With r2SCAN, we obtain for a half-Heusler SnPtMn(110) slab (terminated by SnPtMn over SnPtMn) an atom-projected moment m of the Mn atoms closest to the surface of 4.22 Bohr magnetons.